- rutile SnO2 [P42/mnm], Cu on Sn's site, net spin 4 μB at charge +1 and 3 μB at charge 0, in a metastable form at charge 0: HISS (remark: the spin is unsure; such values missed their lab check) vertical emission energy for radiative electron capture at charge state +1 1.82 eV, vertical optical ionization energy, hole to the valence band, initial charge state +1 2.23 eV
- 2H-MoTe2 (P63/mmc) with O on 6.25% of the Te sites (1.6×10²¹ cm⁻³), bulk layered crystal, periodic array of neutral dopants, at the undoped r2SCAN+rVV10 lattice, no spin-orbit coupling: r2SCAN on r2SCAN+rVV10 geometries (remark: not checked against measurements) theoretical ⟨E⟩ − E_v of the impurity band in the bandgap 0.53 eV, theoretical onset of the in-gap impurity band (VBM set to zero) 0.22 eV, theoretical in-gap impurity band maximum above the valence band edge 0.70 eV, fractional occupancy f of the in-gap impurity band 0.0 %, dopant (O) contribution to the in-gap defect band 0.0 %, weight on the first coordination shell of O of the impurity band (IB) within the bandgap 76 %